DFT results

Q: What does RPBE on rescaled PBEsol geometries give for an unsupported (110) film with a thickness of 1.1 nm, made of nickel [Fm-3m] (9 atomic layers) (remark: not checked against measurements)?
A: The excess energy with respect to bulk at 0 K is 0.249 eV per atom and the excess energy normalized by the nominal surface area at 0 K is 2.01 J m⁻².

Task: estimate the PBEsol on rescaled r2SCAN geometries result for a free-standing [2-1-10] NW (diameter 0.59 nm) of niobium disilicide [P6222] (9 atoms per repeat, as Nb3Si6) (remark: not checked against measurements; partly reconstructed from the ideal cut).
Answer: excess energy with respect to bulk at 0 K 1.419 eV per atom and excess energy normalized by the nominal surface area at 0 K 2.31 J m⁻²

Task: estimate the RPBE on rescaled r2SCAN geometries result for a free-standing [10-10] NW (diameter 0.79 nm) of IrAl3 [P63/mmc] (24 atoms per repeat, as Al18Ir6) (remark: not checked against measurements).
Answer: excess energy with respect to bulk at 0 K 0.739 eV per atom and excess energy normalized by the nominal surface area at 0 K 1.50 J m⁻²

Task: estimate the RPBE on rescaled r2SCAN geometries result for an unsupported (001) film with a thickness of 2.14 nm, made of Al3Ru2 [I4/mmm] (15 atomic layers, both faces Al-terminated and cut 1.26 Å above the next Ru layer) (remark: not checked against measurements).
Answer: excess energy with respect to bulk at 0 K 0.095 eV per atom and excess energy normalized by the nominal surface area at 0 K 1.18 J m⁻²

Q: What does r²SCAN give for an unsupported (111) film with a thickness of 1.78 nm, made of osmium monosilicide [Pm-3m] (21 atomic layers, both faces Si-terminated) (remark: not checked against measurements)?
A: The formation energy per atom relative to the bulk compound at 0 K (chemical potential of excess atoms taken from silicon in the diamond structure) is 0.131 eV per atom and the E_excess/A_nominal at 0 K (surplus atoms vs. diamond Si) is 1.47 J m⁻².

Task: estimate the r²SCAN result for a free-standing 5.01 nm thick (100) film of Ir [Fm-3m] (26 atomic layers) (remark: not checked against measurements).
Answer: excess energy with respect to bulk at 0 K 0.111 eV per atom and excess energy normalized by the nominal surface area at 0 K 3.12 J m⁻²

Q: What does RPBE on rescaled r2SCAN geometries give for an unsupported (101) film with a thickness of 2 nm, made of zirconium trialuminide [I4/mmm] (D023 structure, 41 atomic layers, both faces Al-terminated and cut 0.49 Å above the next Al layer) (remark: not checked against measurements)?
A: The energy per atom relative to the bulk crystal at 0 K (excess atoms referenced to Al metal) is 0.181 eV per atom and the E_excess/A_nominal at 0 K (surplus atoms vs. metallic Al) is 1.64 J m⁻².

Task: estimate the r²SCAN result for an unsupported (111) film with a thickness of 3.04 nm, made of zirconium nitride [Fm-3m] (23 atomic layers, both faces Zr-terminated) (remark: not checked against measurements; magnetic here, unlike the bulk, perhaps spuriously).
Answer: energy per atom relative to the bulk crystal at 0 K (excess atoms referenced to Zr metal) 0.088 eV per atom and E_excess/A_nominal at 0 K (surplus atoms vs. metallic Zr) 1.78 J m⁻²